Q: What does PBEsol give for Ta2TlRb3S2Br10 (Pmm2, No. 25) (remark: doubtful: the cell and its end members may not have kept one structure)?
A: The E_mix (ref. Tl2TaSBr5 and Rb2TaSBr5, both I4mm) is 1.225 meV per atom.